Computed values

crystal & system & method & remark & ⁸⁹Y Fermi contact coupling a_iso [MHz] & ⁸⁹Y dipolar hyperfine coupling constant T (A∥ = A_iso + 2T) [MHz] \\
\hline
cubic Y2O3 & F substituting for O complexed with Zr substituting for Y, charge -1, spin 1/2, on the Y site with 6 O at a mean 2.28 Å, about C1 symmetry, nucleus: Y with 6 O at 2.24 to 2.39 Å, 3.77 Å from the atom with the most spin & DD-PBE0 on HSE06 geometries & hardly checked against measurements for such a metal; the orbital term is left out, and may be large; the isotropic part lacks core polarization & -27.1 & -3.05 \\